Simulation summary

Calculations on S on O's site next to S on O's site in beta-Ga2O3 [C2/m] (charge +1, spin 1/2, on the O site with 3 Ga at a mean 1.91 Å and the O site with 3 Ga at a mean 1.91 Å, about Ci symmetry) with HSE06 (remark: this charge is never the stable one) yield a total spin-up minus spin-down population of the Ga atoms of 0.10 electrons, a total spin-up minus spin-down population of the O atoms of 0.16 electrons and a total spin-up minus spin-down population of the S atoms of 0.74 electrons.

Calculations on an ordered monolayer of the amine C12H27N (R-NH2 → RNH2*, R = dodecyl) on bare Rh(111) (5.36 molecules per nm², 1 per cell) with r2SCAN+rVV10 on rev-vdW-DF2 geometries (remark: not checked against measurements) yield an energy of reaction per attached molecule starting from the unfunctionalised substrate and the gas (negative if downhill) of -1.97 eV and a work function of the bare surface of 5.25 eV.

Calculations on a W dopant on a Hf site complexed with an interstitial H atom in monoclinic hafnium oxide [P2₁/c, #14] (charge -1, spin 1, about C1 symmetry, nucleus: W with 1 H at 1.64 Å and 7 O at 2.01 to 2.67 Å, part of the defect and with the most spin) with PBEsol on HSE06 geometries (remark: transition-metal guests' couplings missed their lab check; the orbital term is left out, and may be large; the isotropic part lacks core polarization) yield a ¹⁸³W anisotropic HFCC (A∥ − A_iso)/2 of 12.2 MHz.

With r2SCAN+rVV10//rev-vdW-DF2, we obtain for Hacac adsorbed on Al-terminated Ni2Al3(10-11) (Hacac: acetylacetone (enol)) (remark: the same calculation in rev-vdW-DF2 missed its lab check on binding energies) a G_ads (harmonic), 10 Pa, 200 °C of -1.56 eV, a G_ads (harmonic), 10 Pa, 300 °C of -1.25 eV and a G_ads (harmonic), 10 Pa, 400 °C of -0.94 eV.

Calculations on a Zr dopant on a Ga site in ZB gallium arsenide (charge 0, spin 1/2, about D2 symmetry, nucleus: Ga with 4 As at 2.44 to 2.45 Å, 8.04 Å from the atom with the most spin, mean of 4 alike) with DD-PBE0 on HSE06 geometries yield a site spin magnetisation (Voronoi-cell integration) of 0.002 electrons.

Calculations on the band of the O-H stretch of hydrogen-bonded OH bonded to Si (the lower in wavenumber of 2 such; one mode per cell) at the reacting site after the step Hf-O-H* + InMe3 → Hf-O-InMe2* + CH4 (earlier: HfCl4 binds at O-H and loses Cl as HCl, then H2O replaces the grafted group's Cl with OH, releasing HCl (three times)) on hydroxylated (101) face of α-cristobalite SiO₂ with 4.9 OH nm⁻² present as single silanols (supercell cross-section 1.6 nm²) with rev-vdW-DF2 (remark: the product may have lower forms) yield an average interatomic distance in the bonds that stretch of 1.014 Å.

With HSE06, we obtain for an Al dopant on a Zr site complexed with a N dopant on an O site in baddeleyite (zirconia) (charge +3, spin 1/2, on the O site with 3 Zr at a mean 2.09 Å, about C1 symmetry, nucleus: Al with 4 O at 1.81 to 1.89 Å and 1 N at 1.92 Å, part of the defect, 1.92 Å from the atom with the most spin) (remark: the isotropic part lacks core polarization) a ²⁷Al Fermi contact coupling A_iso of 18.0 MHz and a ²⁷Al anisotropic hyperfine constant b (A∥ = a + 2b) of 3.98 MHz.

Calculations on the reaction SiH3* + H* → SiH2* + H2(g) (elimination from an adsorbed fragment; the group's H leaves with the other site's H) at neighbouring atoms of two dimers in one row (Ge-SiH3 and Ge-H) on otherwise H-covered Ge(001) with a (2×1) reconstruction (periodic surface cell, 2.56 nm²) with RPBE//r2SCAN+rVV10 (remark: not checked against measurements) yield a reaction energy including product desorption of 0.81 eV, a ΔEr to the adsorbed product state, prior to desorption of 0.85 eV and an E_des (product) of -0.04 eV.

Calculations on a Zn atom (bonded to 5 O at 2.02 to 2.27 Å) in amorphous mixed oxide of indium, gallium and zinc in the atomic proportions 10:1:1 (melt-quench model no. 6, without defects) with LAK on r2SCAN geometries (remark: such values missed their lab check; a learned potential made the glass) yield a ⁶⁷Zn NQCC (C_Q) of 17.2 MHz.

Calculations on the reaction Ni(acac)2(g) + SiH3Cl(g) → NiSi(s) + 2 Hacac(g) + HCl(g) (Hacac: acetylacetone (enol), acac: acetylacetonate) with RPBE//rev-vdW-DF2 (remark: this method missed its lab check, putting depositions too far uphill) yield a reaction energy (electronic) of -0.88 eV, a free energy of reaction, ΔGr, at 200 °C and a partial pressure of 1 bar for each gas of -1.57 eV, a free energy of reaction, ΔGr, at 300 °C and a partial pressure of 1 bar for each gas of -1.72 eV and a free energy of reaction, ΔGr, at 400 °C and a partial pressure of 1 bar for each gas of -1.87 eV.

With RPBE//rev-vdW-DF2, we obtain for the bond-breaking step that turns adsorbed SiClF₃ into adsorbed SiF₃ plus chlorine adatom on Co/Si-terminated CoSi₂(110) (remark: not checked against measurements) a reaction energy for separately adsorbed reactants and products of -0.44 eV.

With RPBE, we obtain for an ordered alloy with yttrium at a site fraction x = 1/4 on the aluminum sublattice of aluminum nitride [P6₃mc, #186] (WZ structure, P3m1 Al₃YN₄ cell, charge state q = 0, Y substituted on whole (0001) planes) (remark: a plane has slipped, so the cell is no longer wurtzite) a mean lattice parameter ⟨a⟩ (host-cell basis) of 3.251 Å and an average lattice parameter c referred to the host unit cell of 5.325 Å.

Calculations on the reaction CH3CC* → CH2CC* + H* on Si/Ti-terminated Ti5Si3(0001) with rev-vdW-DF2 (remark: not checked against measurements; the program warned about an electronic state) yield a reaction energy for separately adsorbed reactants and products of -0.21 eV.

Calculations on a metal with a share of the trapped electrons at an O vacancy (charge 0) in amorphous indium gallium oxide with an atomic In:Ga ratio of 1:5 with LAK ΔSCF on r2SCAN geometries (remark: not checked against measurements; a learned potential made the glass; some sites include a lasting rearrangement of the glass) yield an avg. ΔBE(Ga 2p) (50 Ga sites, vs. mean Ga BE of the defect-free film) of -0.46 eV, a Ga 2p BE shift vs. the defect-free film's Ga mean (lowest of 50 Ga sites) of -1.29 eV, an Eb(Ga 2p, highest of 50 Ga sites) − Eb(Ga 2p, defect-free film mean) of 0.03 eV, a 1-standard-deviation spread of the Ga 2p XPS chemical shift over the 50 sites at which that atom is gallium of 0.30 eV, an average Ga 2p binding energy shift of the 40 Ga atoms coordinated by 3 O, with respect to the Ga average in the defect-free film of -0.48 eV and an average Ga 2p binding energy shift of the 10 Ga atoms coordinated by 4 O, with respect to the Ga average in the defect-free film of -0.40 eV.

Calculations on an In atom dissolved interstitially in amorphous Cu₅₀Zr₅₀ (seeded in the largest open-volume sites and relaxed, site-averaged) with r2SCAN (remark: not checked against measurements; a learned potential made the glass; some hops don't start from their lowest state; some hops end in hardly any well) yield an E_sol(TS) of the lowest-barrier hop, ref. bulk In of 0.94 eV.

Calculations on SiH₃Cl* → SiH₃* + Cl* on Si-terminated tetragonal WSi₂(112) with 14.5 preadsorbed Si atoms/nm² (cell cross-section 1.24 nm^2) with r2SCAN+rVV10//rev-vdW-DF2 (remark: the same calculation in rev-vdW-DF2 missed its lab check on clean surfaces' barriers; the surface itself rearranges; the search may have missed a lower arrangement of the layer) yield a reverse Ea relative to isolated adsorbed products of 1.94 eV.